When a vacuum-separated ZrO₂ (110) slab containing 8 cation planes and constructed from the non-centrosymmetric orthorhombic structure (space group Pca2_1) (polar axis along [001], (1×2) surface cell, no adsorbates) is calculated with one-shot HSE06 on r2SCAN+rVV10 orbitals and geometries (remark: not checked against measurements; the k-mesh can miss a band edge), the electron affinity (from the bulk band edge, mean of both faces) is 1.24 eV.
We ran one-shot HSE06 on r2SCAN+rVV10 orbitals and geometries on a vacuum-separated HfO₂ (111) slab containing 3 cation planes and constructed from the non-centrosymmetric orthorhombic structure (space group Pca2_1) (polar axis along c, 4 H₂O adsorbed on each surface per 45 Å² cell) (remark: not checked against measurements; some molecules are loosely bound and turn easily; sensitive to the arrangement of H; the k-mesh can miss a band edge) and found that its electron affinity (from the bulk band edge, polarization's positive face) is 0.04 eV and its electron affinity (from the bulk band edge, polarization's negative face) is 2.50 eV.